First-principles data

PBEsol predicts that orthorhombic Ba<sub>2</sub>MnVO<sub>6</sub> (barium manganese vanadium oxide) [Pmm2, no. 25] (under biaxial strain of -1.5% in the (001) plane) has a longest Mn bond length in the first coordination shell of 2.041 Å and a lattice strain Δd/d<sub>0</sub> of the (001) planes of 1.167 %. PBE gives hexagonal KMo<sub>3</sub>S<sub>3</sub> (potassium molybdenum sulfide) [P6<sub>3</sub>/m, no. 176] (under biaxial strain of -1% in the (0001) plane) an average volume per atom of 21.8 A^3/atom.